Calculated properties

According to r²SCAN, Fe5 La4 Ru1 (space group No. 12) has a heat of formation of 0.09 eV per atom.
According to r²SCAN, Co1 N1 Sr1 (space group No. 139) has a heat of formation of -0.53 eV per atom.
At the r²SCAN level, Mg3 Mo1 N4 (space group No. 12) shows a heat of formation of -0.87 eV per atom.
According to HSE, O4 Th1 V1 (space group No. 141) has a heat of formation of -3.31 eV per atom.
According to r2SCAN+rVV10, N2 O7 Ru1 (space group No. 14) has a heat of formation of -0.52 eV per atom.
According to r²SCAN, LaY2GaO6 (space group Pmmm) has a heat of formation of -3.19 eV per atom.
According to r²SCAN, antiperovskite Mn<sub>3</sub>HgN has a heat of formation of -0.33 eV per atom.
At the r2SCAN+rVV10 level, MgNi2Bi (space group Fm-3m) shows a heat of formation of 0.04 eV per atom.
According to r²SCAN, Al2C (space group P21/c) has a heat of formation of -0.12 eV per atom.
At the r2SCAN+U+rVV10 level, TiCF7 (space group P21/c) shows a heat of formation of -2.79 eV per atom.
According to r²SCAN, Cu1 Ga1 Si2 (space group No. 65) has a heat of formation of -0.01 eV per atom.
According to r2SCAN+rVV10, Cu2 Se5 Ta2 (space group No. 4) has a heat of formation of -0.69 eV per atom.